Computed values

| Formula | Space group | System | Method | Remark | Calculated bandgap [eV] | experimental value |
|---|---|---|---|---|---|---|
| Ca₃Cu₄Ga₄(100) surface | I-43m, No. 217 | 11.2 Å thin film | HSE | - | 0.00 | - |
| TaW₂Mo₂(0001) surface | R-3m, No. 166 | 9.1 Å thin film | HSE | - | 0.00 | - |
| YMoO₃(100) surface | Pnma, No. 62 | 8.8 Å thin film | HSE12s | not the ground state | 1.32 | - |
| CaZn₂Sn₂ | I4/mmm, No. 139 | - | r²SCAN | - | 0.00 | - |
| CaNi₄Ge₆ | I-42m, No. 121 | - | GGA-PBEsol | - | 0.00 | - |
| Ta₅W₄Cu(101) surface | P4/mmm, No. 123 | 12.6 Å thin film | r²SCAN | - | 0.00 | - |
| In₂Ga₃P₅ | Imm2, No. 44 | - | DD-r²SCANH | - | 2.08 | Ga0.6In0.4P (alloy, F-43m): optical gap = 1.85 eV (continuous film 3-3.5 nm thick on GaP(111), made by In ion implantation and annealing, optical absorption edge extrapolation) |
| WMo(100) surface | P4/nmm, No. 129 | 11.1 Å thin film | HSE12s | - | 0.00 | - |
| η-AuSn₄(010) surface | Ccce, No. 68 | 11.7 Å thin film | SOGGA | - | 0.00 | - |
| Cs₄RuO₄ | I4/m, No. 87 | - | WC | not the ground state | 0.27 | - |
| Rb₂CdCl₂Br₂(001) surface | I4/mmm, No. 139 | 8.4 Å thin film | r²SCAN | - | 3.54 | - |
| La4PoTe3 | Pm-3m | - | LAK | - | 0.00 | - |
| Sr₄In₂Ga | - | film, in (10-11) orientation,, about 14 Å thick, orientation given in the ordered crystal's axes, with calcium in place of the outermost strontium | GGA-PBEsol | - | 0.00 | - |
| InGa₂Al₂Sb₅(010) surface | Cm, No. 8 | 8.8 Å thin film | HSE | - | 1.26 | - |
| Al₃Ga₅C₆ | Pm, No. 6 | - | r²SCAN | - | 0.92 | - |
| HfZr2Rh3 | - | (001) film, about 15 Å thick (on the ordered crystal's own axes), with Ir for the outermost Rh | optB86b-vdW | - | 0.00 | - |
| KAuTe₂(100) surface | P4/mbm, No. 127 | 16.1 Å thin film | WC | - | 0.85 | - |
| MgPt₂Al(110) surface | P4/mmm, No. 123 | 10.2 Å thin film | HSE12s+SOC | - | 0.00 | - |
| Ir₂RhCo₃(11-20) surface | P3m1, No. 156 | 6.6 Å thin film | vdW-DF-C09 | - | 0.00 | - |
| Y₅ScN₆(010) surface | C2/m, No. 12 | 15.3 Å thin film | HSE | - | 1.00 | - |
| AsSe2 | C2 | - | HSE03 | - | 1.72 | - |
| BaRhCoSn₂ | P4/nmm, No. 129 | - | HISS | - | 0.00 | - |
| Rb2AcOsO6 | Fm-3m | (110) surface, 12.3 Å film | HSE | - | 0.00 | - |
| B4CO4 | - | (110) film, about 12 Å thick (on the ordered crystal's own axes), with Se for the outermost O | HSE | - | 2.53 | - |
| CaMg₅Ga₂(100) surface | Immm, No. 71 | 10.1 Å thin film | GGA-PBEsol | - | 0.00 | - |
| Ag12CuAu | Cmmm | - | r²SCAN | - | 0.00 | - |
| silver aluminum oxide | - | film, in (100) orientation,, ~11 Å thick, outermost Ag replaced by Na | r²SCAN | - | 1.29 | - |
| Pb₃SnSSe₃(010) surface | Cm, No. 8 | 10.6 Å thin film | HSE12+SOC | - | 1.07 | - |
| BaBiLiSSe₂ | Cmcm, No. 63 | - | HSE | - | 1.95 | - |
| YRhAu₂(100) surface | I4/mmm, No. 139 | 6.0 Å thin film | GGA-PBEsol | - | 0.00 | - |
| ruthenium monoboride | - | film, in (10-10) orientation,, ~12 Å thick, outermost B replaced by P | HSE | - | 0.00 | - |
| In3BiSe | P21/m | (010) surface, 8.9 Å film | HISS+SOC | - | 0.49 | - |